With DFT (r2SCAN), we obtain for IrOsGdSi₂ (I4̄m2) a V/N of 16.7 Å³ per atom.

With DFT (r2SCAN), we obtain for CuPt₄W (C2/m) an average QTAIM atomic volume of W of 12.5 Å³, an average QTAIM atomic volume of Pt of 16.5 Å³ and an average QTAIM atomic volume of Cu of 10.1 Å³.

Calculations on Mg3Ir4Ga4 (Immm) with DFT (r2SCAN) yield a DOS at the Fermi level of 0.33 per eV per atom.

With r²SCAN+rVV10, we obtain for ZrAg₃Br₂Cl₆ (C2/m) a CIE 1976 lightness of 42, an a* (CIELAB colour) of -3, a colour coordinate b* of -9 and a CIELAB chroma C* of 10.

With r²SCAN+rVV10, we obtain for Rb₃Ge₂Br₅Cl₂ (I4/mmm) an energy above the hull (EAH) of 45 meV per atom, an E_coh of 3.11 eV atom⁻¹ and a crystal density of 3.62 g/cm^3.

With r²SCAN+rVV10, we obtain for In2SnGeBr6 (P4mm) an electron effective mass m_n* (density of states) of 0.63 m0, a conduction-band effective DOS at 300 K of 1.3e+19 cm^-3, an energy difference between the first and second conduction bands of 0.00 eV, a m_h of 0.12 m0, a density of states effective mass of holes of 0.11 m0 and a valence band effective density of states N_v at 300 K of 9.2e+17 cm^-3.

With DFT (r2SCAN), we obtain for Sn₂ScBa₃O₉ (P3̄m1) a J_s of 0.054 T and an electron spin polarisation at ε_F of -91 %.

Calculations on ScHCl (R3̄m) with r²SCAN+rVV10 yield a DOS at the Fermi level of 0.20 per eV per atom.

With r²SCAN+U, we obtain for TaU₃Tl₂O₁₂ (P1̄) a Tl 6s orbital occupancy per atom of 1.9, a VBM-referenced center of mass of the occupied Tl 6s partial DOS of -3.81 eV, a Tl 6p orbital occupancy per atom of 0.4, a VBM-referenced center of mass of the occupied Tl 6p partial DOS of -3.16 eV, a U 6d orbital occupancy per atom of 1.6 and a VBM-referenced center of mass of the occupied U 6d partial DOS of -4.09 eV.

Calculations on InCuSm (P6̄2m) with DFT (r2SCAN) (remark: metallic, and in good metals electrons carry most of the heat) yield an electronic heat conductivity λ_e at 300 K by the Wiedemann–Franz–Lorenz law of 19 W/(m·K), a ratio of bulk modulus to shear modulus of 2.78, a longitudinal wave velocity of 3.74 km s⁻¹, a speed of sound (transverse waves) of 1.84 km s⁻¹, a Debye-averaged speed of sound of 2.07 km s⁻¹, a Debye temperature of 221 K and an amorphous limit of the lattice thermal conductivity of 0.53 W/(m·K).

With r²SCAN+rVV10, we obtain for La8Sn3Te4S (R-3m) a density of states at the Fermi level with spin-orbit coupling of 0.34 per eV per atom.

With DFT (r2SCAN), we obtain for YPtCuSn2 (I-4m2) a density of states at the Fermi level with spin-orbit coupling of 0.36 per eV per atom.

Calculations on the 119Sn Mössbauer parameters of SnCrMnCl₆ (Cc) with r²SCAN+rVV10 yield an isomer shift at Sn nuclei (CaSnO₃ or SnO₂ standard) of 4.25 mm/s, a quadrupole splitting (QS) at the Sn site of -0.40 mm/s, an electric field gradient V_zz at Sn of 4.43 ×10²¹ V/m² and an asymmetry parameter of the electric field gradient at Sn of 0.74.

With r²SCAN+U, we obtain for Au₂MnMgO₆ (C2/c) an electron effective mass m_n* (density of states) of 5.9 m0, a conduction-band effective DOS at 300 K of 3.6e+20 cm^-3, an energy separation to the next conduction band of the same spin of 0.01 eV, a m_h of 25 m0, a density of states effective mass of holes of 16 m0 and a valence band effective density of states N_v at 300 K of 1.6e+21 cm^-3.

With r²SCAN+rVV10, we obtain for CdAg₂SiTe₃Se (Cm) a valence-band separation E_v1 − E_v2 of 0.03 eV.

With r²SCAN+rVV10, we obtain for HoNd₂Tl₃S₆ (C2/m) (remark: 4f levels left out) a calculated band gap of 1.77 eV.